DFT (r2SCAN) run on RhSi (P213), B20 structure, in shear on (001) along [100], other stresses relaxed finished: strain along the plane normal under 17.5% shear = 0.8 %, strain along the plane normal under 18.4% shear = 0.8 %, strain along the plane normal under 19.2% shear = 0.6 %, strain along the plane normal under 21% shear = -1.8 %
DFT (r2SCAN) run on SiC (F-43m), in biaxial tension in (100), equal strains in the plane, free along its normal finished: εzz at εxx = εyy = 0.8% = -0.5 %, εzz at εxx = εyy = 2% = -1.3 %, εzz at εxx = εyy = 4% = -2.7 %, εzz at εxx = εyy = 6% = -4.1 %, εzz at εxx = εyy = 8% = -5.6 %, εzz at εxx = εyy = 10% = -7.1 %
DFT (r2SCAN) run on BeSe (F-43m), in shear on (111) along [-1-12], other stresses relaxed finished: strain along the plane normal under 1.4% shear = 0.0 %, strain along the plane normal under 3.5% shear = 0.0 %, strain along the plane normal under 7% shear = 0.2 %, strain along the plane normal under 10.5% shear = 0.5 %, strain along the plane normal under 14% shear = 0.9 %, strain along the plane normal under 17.5% shear = 1.4 %
DFT (r2SCAN) run on IrAl3 (P63/mmc), Na3As-type structure, in shear on (0001) along [-12-10], other stresses relaxed finished: strain along the plane normal under 1.4% shear = 0.0 %, strain along the plane normal under 3.5% shear = 0.0 %, strain along the plane normal under 7% shear = 0.0 %, strain along the plane normal under 10.5% shear = 0.0 %, strain along the plane normal under 14% shear = 0.0 %, strain along the plane normal under 17.5% shear = 0.0 %
DFT (r2SCAN) run on ZrN (Fm-3m), under a constant hydrostatic pressure of 8 GPa, in shear on (110) along [1-10], other stresses relaxed, stress and strain counted from the hydrostatic state (remark: past the first instability in r2SCAN) finished: strain along the plane normal under 14% shear = 3.4 %, strain along the plane normal under 17.5% shear = 5.4 %, strain along the plane normal under 21% shear = 7.6 %, strain along the plane normal under 24.5% shear = 9.8 %